DFT results

Compound  Space group  System  Functional  Result  experiment
gurimite (V2Ba3O8)  -  -  DFT (r2SCAN)  electron density-of-states effective mass 5.15 m₀; valence-band DOS effective mass 5.61 m₀; minimum energy separation to the next conduction band for states near the CBM 0.19 eV; electron effective mass in the lightest direction 2.19 m₀; heaviest principal electron mass 2.92 m₀; splitting between the spin-up and spin-down conduction band minima 0.00 eV  -
CaAl4 intermetallic  I4/mmm, #139  -  DFT (PBEsol)  theoretical density 2.37 g cm⁻³; formation energy ΔE_cp relative to the most competing phases 31 meV/atom; Fermi-level density of states 0.32 per eV per atom  CaAl4 (phase not stated): density = 2.33 g/cm³ (X-ray density)
yttrium beryllium boride (Y27BeB53)  P-6m2, #187  no spin  DFT (r2SCAN)  theoretical density 5.00 g cm⁻³; cohesive energy of the solid 6.08 eV per atom; Fermi-level density of states 0.294 per eV per atom  -
Zr3GeO  Cmcm, #63  (130) surface plane  DFT (r2SCAN)  electron work function 3.64 eV  -